DFT results

mBEEF predicts that substitutional Cd on the Au site (site 5 of 6) in LaAu10Ag2 in #2 (substituted fraction x = 1/20) (remark: doubtful: it includes the strain energy of another functional's geometry) has a substitutional energy of -0.34 eV.

r2SCAN+rVV10 gives substitutional Mn on the Li site in antifluorite Li2O (substituted fraction x = 1/32) a substitutional energy of 4.51 eV.

DFT (LDA) gives substitutional Ca on the Ba site in BaNb4O6 in #123 (substituted fraction x = 1/4) (remark: doubtful: it includes the strain energy of another functional's geometry) a substitutional energy of 1.13 eV.

MS1 gives In substituting for Sb in Sr4SbP2 in I-42d (1 in 4) (remark: doubtful: it includes the strain energy of another functional's geometry) a substitutional energy of 0.70 eV.

hybrid DFT (HSE06) gives substitutional Se on the As site (site 4 of 8) in In3Ga2Al3As8 in #8 (substituted fraction x = 1/24) (remark: doubtful: it includes the strain energy of another functional's geometry) a substitutional energy of 0.66 eV.

MS-B86bl gives substitutional Ca on the Mg site in zinc-blende MgSe in #216 (substituted fraction x = 1/27) (remark: doubtful: it includes the strain energy of another functional's geometry) a substitutional energy of -0.74 eV.

r2SCAN+SOC gives Zn substituting for Mg in BaCaMgAu2 in I-4m2 (1 in 5) (remark: doubtful: it includes the strain energy of another functional's geometry) a substitutional energy of 0.16 eV.

DFT (LDA) gives substitutional Nb on the Ag site (site 2 of 2) in Ag3AsS4 in #31 (substituted fraction x = 1/12) (remark: doubtful: it includes the strain energy of another functional's geometry) a substitutional energy of -1.63 eV.

DFT (r2SCAN) gives substitutional F on the N site in cubic InN (substituted fraction x = 1/16) a substitutional energy of -1.91 eV.

hybrid DFT (HSE06) gives substitutional Zn on the In site (next to 4 Ag and 8 Ti) in Ti4AgIn3 in #69 (substituted fraction x = 1/12) (remark: doubtful: it includes the strain energy of another functional's geometry) a substitutional energy of 0.50 eV.

DFT (r2SCAN) predicts that substitutional Au on the Ni site in Co5NiS8 in #216 (substituted fraction x = 1/4) has a substitutional energy of 1.27 eV.

N12 predicts that substitutional Cd on the Zn site in BaIrZnIn in #160 (substituted fraction x = 1/8) (remark: doubtful: it includes the strain energy of another functional's geometry) has a substitutional energy of 0.46 eV.

MACE-MPA-0 (machine-learned potential) predicts that substitutional Hf on the vanadium site in VMo in #221 (substituted fraction x = 1/16) has a substitutional energy of 0.92 eV.

rVV10 predicts that substitutional Mg on the In site (site 2 of 2) in In3Te4 in #166 (substituted fraction x = 1/12) has a substitutional energy of -0.73 eV.

PET-MAD-S 1.6 (machine-learned potential) gives Ru substituting for Rh in NbRhNi2 in Pmmn (1 in 8) a substitutional energy of 0.58 eV.

hybrid DFT (HSE06) gives substitutional P on the O site in Ba3SiO in #74 (substituted fraction x = 1/6) a substitutional energy of 4.37 eV.